{"formula": "TaSe2", "sg": "P-6m2, #187", "case": "Sb_{Se} defect (site 3 of 4), 1/24 substitution", "xc": "HSE06+D3(BJ)", "average DOS within approximately ±0.4 eV of the Fermi level [states/eV per atom]": 0.561}
{"formula": "Sc2Pd2Pb", "sg": "P4/mbm", "case": "In substituting for Pb, 1 in 6", "xc": "HSE06", "average DOS within approximately ±0.4 eV of the Fermi level [states/eV per atom]": 0.433}
{"formula": "HfNb2WC4", "sg": "Cm, #8", "xc": "HSE06", "average DOS within approximately ±0.4 eV of the Fermi level [states/eV per atom]": 0.266}
{"formula": "V2Rh9Al", "sg": "P4/mmm, #123", "xc": "SCAN+rVV10", "average DOS within approximately ±0.4 eV of the Fermi level [states/eV per atom]": 0.745}
{"formula": "Ti4AuInC2", "sg": "P-6m2, #187", "xc": "HSE06", "average DOS within approximately ±0.4 eV of the Fermi level [states/eV per atom]": 0.440}
{"formula": "ScNbAs", "sg": "P4/nmm, #129", "case": "Ti_{Sc} defect, 1/8 substitution", "xc": "optB88-vdW", "average DOS within approximately ±0.4 eV of the Fermi level [states/eV per atom]": 0.626}
{"formula": "Be2Nb3", "sg": "P4/mbm, #127", "case": "Mo_{Nb} defect (12-fold site), 1/18 substitution", "xc": "rMS-RPBEl", "average DOS within approximately ±0.4 eV of the Fermi level [states/eV per atom]": 0.860}
{"formula": "Y4InSnC2", "sg": "P-6m2, #187", "xc": "r2SCAN", "average DOS within approximately ±0.4 eV of the Fermi level [states/eV per atom]": 0.459}
{"formula": "In4Ga3AlSe8", "sg": "P-42m, #111", "case": "Vac_{Se}^{×} defect (next to 2 Ga), 32-atom simulation cell", "xc": "HSE12s", "average DOS within approximately ±0.4 eV of the Fermi level [states/eV per atom]": 0.111}
{"formula": "anti-rutile Ti2N", "case": "Ta_{Ti} defect, 1/16 substitution", "xc": "HSE06", "average DOS within approximately ±0.4 eV of the Fermi level [states/eV per atom]": 0.341}
{"formula": "Zr4Os", "sg": "P-1, #2", "xc": "r2SCAN+SOC", "average DOS within approximately ±0.4 eV of the Fermi level [states/eV per atom]": 1.016}
{"formula": "TaSi2", "sg": "P3_112, #151", "xc": "SCAN+rVV10", "average DOS within approximately ±0.4 eV of the Fermi level [states/eV per atom]": 0.290}
{"formula": "Bi3AsSe2", "sg": "C2/c, #15", "case": "Vac_{Se}^{×} defect (site 2 of 2), 36-atom simulation cell", "xc": "optB86b-vdW", "remark": "doubtful: the cells may differ in a second way, such as a distortion that only some of them made, so their differences needn't come from the stated change", "average DOS within approximately ±0.4 eV of the Fermi level [states/eV per atom]": 0.311}
{"formula": "Ti5TaSb2", "sg": "P-4m2, #115", "case": "Ta_{Ti}^{×} defect (site 1 of 2), 32-atom simulation cell", "xc": "r2SCAN", "average DOS within approximately ±0.4 eV of the Fermi level [states/eV per atom]": 1.270}
{"formula": "PdNi2B", "sg": "Cmcm, #63", "xc": "r2SCAN", "average DOS within approximately ±0.4 eV of the Fermi level [states/eV per atom]": 0.684, "polycrystalline shear modulus in the Voigt-Reuss-Hill approximation [GPa]": 62.61, "Hill-averaged Young's modulus [GPa]": 172.0, "polycrystalline Poisson's ratio ν (Hill average)": 0.373, "longitudinal sound velocity vl (polycrystalline) [km/s]": 5.713, "polycrystalline transverse sound velocity [km/s]": 2.568}
{"formula": "Zr3NiSi3", "sg": "C2/m, #12", "xc": "rMS-RPBEl", "average DOS within approximately ±0.4 eV of the Fermi level [states/eV per atom]": 0.478}
{"formula": "Au3Ag", "sg": "Pmm2, #25", "case": "Au_{Ag}^{×} defect, 32-atom simulation cell", "xc": "WC", "average DOS within approximately ±0.4 eV of the Fermi level [states/eV per atom]": 0.273}
{"formula": "InGa5N5Sb", "sg": "P3m1, #156", "case": "Vac_{Ga}^{×} defect (site 5 of 5), 36-atom simulation cell", "xc": "r2SCAN-L", "average DOS within approximately ±0.4 eV of the Fermi level [states/eV per atom]": 0.163}
{"formula": "Mg3ZrPt2", "sg": "Pmc2_1, #26", "case": "C_{i}^{×} defect, 24-atom simulation cell", "xc": "r2SCAN+SOC", "average DOS within approximately ±0.4 eV of the Fermi level [states/eV per atom]": 0.397}
{"formula": "Ti4BN2", "sg": "Cmcm", "case": "Se substituting for B, 1 in 6", "xc": "r2SCAN+D3(BJ)-ATM", "average DOS within approximately ±0.4 eV of the Fermi level [states/eV per atom]": 0.408}
{"formula": "BaLa3In2", "sg": "Pmc21", "case": "Sn substituting for In (10-fold site), 1 in 8", "xc": "MS-PBEl", "average DOS within approximately ±0.4 eV of the Fermi level [states/eV per atom]": 1.016}
{"formula": "YRh2PtB", "sg": "P2/m, #10", "case": "La_{Y} defect, 1/6 substitution", "xc": "r2SCAN+SOC", "average DOS within approximately ±0.4 eV of the Fermi level [states/eV per atom]": 0.144}
{"formula": "Zr5Pb3Te", "sg": "P6_3/mcm, #193", "case": "Vac_{Zr}^{×} defect (8-fold site), 36-atom simulation cell", "xc": "r2SCAN+SOC", "average DOS within approximately ±0.4 eV of the Fermi level [states/eV per atom]": 0.560}
{"formula": "Y4ZnGa3", "sg": "Pmm2", "case": "Li substituting for Ga (site 3 of 3), 1 in 12", "xc": "r2SCAN+SOC", "average DOS within approximately ±0.4 eV of the Fermi level [states/eV per atom]": 0.880}
{"formula": "HfNbIn", "sg": "I4mm, #107", "xc": "HSE06", "average DOS within approximately ±0.4 eV of the Fermi level [states/eV per atom]": 0.720}
{"formula": "Sc3HfPt12", "sg": "P4/mmm, #123", "case": "Vac_{Sc}^{×} defect (site 1 of 2), 32-atom simulation cell", "xc": "r2SCAN", "average DOS within approximately ±0.4 eV of the Fermi level [states/eV per atom]": 0.638}
{"formula": "MnAu5In", "sg": "P4/mmm, #123", "case": "Vac_{Mn}^{×} defect, 28-atom simulation cell", "xc": "r2SCAN", "average DOS within approximately ±0.4 eV of the Fermi level [states/eV per atom]": 0.359, "spin polarization around the Fermi energy [%]": -7.07, "net spin magnetisation per cell [μ_B]": 14, "largest local magnetic moment (spin contribution) [μ_B]": 4.484}
{"formula": "L12 TiPt3", "sg": "Pm-3m, #221", "case": "Ge_{Pt} defect, 1/24 substitution", "xc": "r2SCAN", "average DOS within approximately ±0.4 eV of the Fermi level [states/eV per atom]": 0.876}
{"formula": "WPt6In", "sg": "P4/mmm, #123", "case": "Pt_{W}^{×} defect, 32-atom simulation cell", "xc": "PBEsol", "average DOS within approximately ±0.4 eV of the Fermi level [states/eV per atom]": 0.612}
{"formula": "Zr8Cu2GaPd", "sg": "P422", "xc": "r2SCAN", "average DOS within approximately ±0.4 eV of the Fermi level [states/eV per atom]": 1.160, "mixing enthalpy with respect to I422 Zr4CuGa and I422 Zr4CuPd [meV/atom]": 17.14}
{"formula": "Sr2Pt3AgGe4", "sg": "C222, #21", "xc": "HSE06", "average DOS within approximately ±0.4 eV of the Fermi level [states/eV per atom]": 0.356}
{"formula": "La2Pd3Si3", "sg": "Pmmn, #59", "case": "Ag_{Pd} defect (site 1 of 3), 1/12 substitution", "xc": "PBEsol", "average DOS within approximately ±0.4 eV of the Fermi level [states/eV per atom]": 0.594}